formula, system, functional, remark, result
a-GaZnO (Ga:Zn = 1:5), "Zn atom (bonded to 4 O; to 5 O without the defect; 3.11 Å from the defect) at interstitial H (charge +1; as a hydroxyl; nearest metals Zn at 2.3 Å, Zn at 2.3 Å, Zn at 2.4 Å, Zn at 2.6 Å and Zn at 2.9 Å)", DFT (r2SCAN), "such values missed their lab check; a learned potential made the glass; the sign means little, as η is near 1", ⁶⁷Zn C_Q 9.2 MHz; electric field gradient asymmetry parameter 0.91
amorphous In-Ga-Zn oxide (In:Ga:Zn = 2:3:1), "Zn atom (bonded to 4 O; 3.02 Å from the defect) at interstitial H (charge -1; as a hydroxyl; nearest metals Ga at 2.3 Å, In at 2.8 Å, In at 2.8 Å, In at 2.9 Å and Ga at 2.9 Å)", DFT (r2SCAN), "such values missed their lab check; a learned potential made the glass; metals trap two of the electrons, and in HSE06 such forms are almost never as stable as charge +1; includes a lasting rearrangement of the glass; the sign means little, as η is near 1", ⁶⁷Zn C_Q 6.9 MHz; electric field gradient asymmetry parameter 0.91
a-GaZnO (Ga:Zn = 1:1), "Zn atom (bonded to 4 O at 1.94 to 2.05 Å), sample 7, generated by quenching, no defect introduced", HSE06 on r²SCAN geometries, such values missed their lab check; a learned potential made the glass, ⁶⁷Zn C_Q 23.1 MHz
a-InZnO (In:Zn = 1:5), "Zn atom (bonded to 5 O at 2.00 to 2.40 Å), sample 5, generated by quenching, no defect introduced", DFT (r2SCAN), such values missed their lab check; a learned potential made the glass, ⁶⁷Zn C_Q -11.2 MHz; electric field gradient asymmetry parameter 0.68
a-InZnO (In:Zn = 2:1), "Zn atom (neighbours O at 1.89, 2.00, 2.23 and 2.30 Å; H at 1.74 Å; nearest metal In at 3.11 Å; 1.74 Å from the defect) at an O vacancy holding one H (charge +1; as H on metal; the missing O was bonded to 4 In and 1 Zn; nearest metals Zn at 2.1 Å, In at 2.3 Å, In at 2.3 Å, In at 2.5 Å and In at 2.7 Å)", LAK on r²SCAN geometries, such values missed their lab check; a learned potential made the glass, ⁶⁷Zn C_Q -27.9 MHz; electric field gradient asymmetry parameter 0.65
"In-Ga-Zn oxide (amorphous, 1:1:4 metal atomic ratio)", "Zn atom (bonded to 4 O; 3.31 Å from the defect) at an O vacancy with one H 3.4 Å away (charge -1; as H on metal; the missing O was bonded to 1 Ga and 2 Zn; the metals nearest to the vacant site are Zn at 1.6 Å, Zn at 1.7 Å, Zn at 2.1 Å, Zn at 2.2 Å and Zn at 3.3 Å)", DFT (r2SCAN), "such values missed their lab check; a learned potential made the glass; it may ionize in a larger cell; metals trap two of the electrons, and in HSE06 such forms are almost never as stable as charge +1; includes a lasting rearrangement of the glass", ⁶⁷Zn C_Q 20.9 MHz; electric field gradient asymmetry parameter 0.65
"In-Ga-Zn oxide (amorphous, 10:1:1 metal atomic ratio)", "Zn atom (neighbours O at 1.92, 2.04 and 2.07 Å; H at 1.65 Å; nearest metal Zn at 3.22 Å; 1.65 Å from the defect) at an O vacancy holding one H (charge -1; as H on metal; the missing O was bonded to 3 In and 1 Zn; nearest metals In at 2.1 Å, In at 2.1 Å, Zn at 2.2 Å, In at 2.6 Å and Zn at 3.7 Å)", DFT (r2SCAN), "such values missed their lab check; a learned potential made the glass; it may ionize in a larger cell; metals trap two of the electrons, and in HSE06 such forms are almost never as stable as charge +1", ⁶⁷Zn C_Q 28.4 MHz; electric field gradient asymmetry parameter 0.63
a-GaZnO (Ga:Zn = 2:1), "Zn atom (bonded to 6 O; 3.92 Å from the defect) at an O vacancy with one H 2.5 Å away (charge -1; as H on metal; the missing O was bonded to 2 Ga and 2 Zn; the metals nearest to the vacant site are Zn at 1.6 Å, Ga at 2.1 Å, Ga at 2.2 Å, Zn at 2.4 Å and Ga at 3.6 Å)", LAK on r²SCAN geometries, such values missed their lab check; a learned potential made the glass; metals trap two of the electrons, ⁶⁷Zn C_Q 6.3 MHz
amorphous In-Zn oxide (In:Zn = 1:2), "Zn atom (bonded to 4 O; 2.80 Å from the defect) at an O vacancy (charge +2; the missing O was bonded to 2 In and 2 Zn; nearest metals Zn at 2.1 Å, Zn at 2.3 Å, In at 2.4 Å, In at 2.4 Å and Zn at 2.8 Å)", LAK on r²SCAN geometries, such values missed their lab check; a learned potential made the glass; includes a lasting rearrangement of the glass, ⁶⁷Zn C_Q 34.3 MHz
amorphous In-Ga-Zn oxide (In:Ga:Zn = 2:1:2), "Zn atom (bonded to 4 O at 1.91 to 2.06 Å), defect-free, quenched sample 7", HSE06 on r²SCAN geometries, such values missed their lab check; a learned potential made the glass, ⁶⁷Zn C_Q 17.3 MHz
amorphous In-Ga-Zn oxide (In:Ga:Zn = 2:1:3), "Zn atom (bonded to 4 O at 1.89 to 2.02 Å), defect-free, quenched sample 7", DFT (r2SCAN), such values missed their lab check; a learned potential made the glass, ⁶⁷Zn C_Q 13.7 MHz; electric field gradient asymmetry parameter 0.81
"In-Ga-Zn oxide (amorphous, 1:3:6 metal atomic ratio)", "Zn atom (neighbours O at 1.90, 1.91, 1.92 and 2.33 Å; nearest metal Zn at 2.76 Å; 2.14 Å from the defect) at an O vacancy (charge +2; the missing O was bonded to 1 Ga and 3 Zn; nearest metals Zn at 2.0 Å, Zn at 2.1 Å, Zn at 2.1 Å, Ga at 2.5 Å and Zn at 3.2 Å)", DFT (r2SCAN), such values missed their lab check; a learned potential made the glass, ⁶⁷Zn C_Q 36.9 MHz; electric field gradient asymmetry parameter 0.21
"In-Ga-Zn oxide (amorphous, 1:4:1 metal atomic ratio)", "Zn atom (bonded to 4 O; 3.13 Å from the defect) at an O vacancy holding one H (charge +1; as H on metal; the missing O was bonded to 1 In, 1 Ga and 1 Zn; nearest metals Ga at 2.1 Å, Zn at 2.1 Å, In at 2.7 Å, Ga at 2.7 Å and Zn at 3.1 Å)", HSE06 on r²SCAN geometries, such values missed their lab check; a learned potential made the glass, ⁶⁷Zn C_Q -18.9 MHz
"In-Ga-Zn oxide (amorphous, 1:3:2 metal atomic ratio)", "Zn atom (bonded to 4 O; to 5 O without the defect; 3.16 Å from the defect) at an O vacancy with one H 2.5 Å away (charge -1; as H on metal; the missing O was bonded to 2 In, 1 Ga and 1 Zn; the metals nearest to the vacant site are In at 1.8 Å, In at 1.9 Å, Ga at 2.3 Å, Zn at 2.5 Å and Zn at 3.7 Å)", DFT (r2SCAN), "such values missed their lab check; a learned potential made the glass; metals trap two of the electrons, and in HSE06 such forms are almost never as stable as charge +1; the sign means little, as η is near 1", ⁶⁷Zn C_Q -21.5 MHz; electric field gradient asymmetry parameter 0.99
a-GaZnO (Ga:Zn = 1:2), "Zn atom (bonded to 5 O at 1.95 to 2.37 Å), sample 5, generated by quenching, no defect introduced", HSE06 on r²SCAN geometries, such values missed their lab check; a learned potential made the glass, ⁶⁷Zn C_Q 34.3 MHz
a-InZnO (In:Zn = 1:1), "Zn atom (with a share of the trapped electrons; neighbours O at 1.93, 2.04 and 2.14 Å; nearest metal In at 2.77 Å; 3.76 Å from the defect) at interstitial H (charge -1; as a hydroxyl; nearest metals Zn at 2.5 Å, Zn at 2.7 Å, In at 2.8 Å, In at 2.8 Å and In at 3.0 Å)", DFT (r2SCAN), "such values missed their lab check; a learned potential made the glass; it may ionize in a larger cell; metals trap two of the electrons, and in HSE06 such forms are almost never as stable as charge +1", ⁶⁷Zn C_Q 23.1 MHz; electric field gradient asymmetry parameter 0.68
amorphous In-Ga-Zn oxide (In:Ga:Zn = 5:1:6), "Zn atom (bonded to 5 O; 3.19 Å from the defect) at interstitial H (charge +1; as a hydroxyl; nearest metals In at 2.6 Å, In at 2.6 Å, Zn at 2.7 Å, Zn at 2.7 Å and In at 3.0 Å)", LAK on r²SCAN geometries, such values missed their lab check; a learned potential made the glass, ⁶⁷Zn C_Q 27.8 MHz
a-InZnO (In:Zn = 1:3), "Zn atom (bonded to 4 O; to 5 O without the defect; 2.28 Å from the defect) at an O vacancy (charge +2; the missing O was bonded to 1 In and 3 Zn; nearest metals Zn at 2.3 Å, In at 2.3 Å, Zn at 2.6 Å, Zn at 2.7 Å and Zn at 2.7 Å)", DFT (r2SCAN), such values missed their lab check; a learned potential made the glass, ⁶⁷Zn C_Q 15.5 MHz; electric field gradient asymmetry parameter 0.45
a-GaZnO (Ga:Zn = 5:1), "Zn atom (bonded to 6 O at 1.95 to 2.39 Å), sample 5, generated by quenching, no defect introduced", DFT (r2SCAN), such values missed their lab check; a learned potential made the glass, ⁶⁷Zn C_Q 12.8 MHz; electric field gradient asymmetry parameter 0.69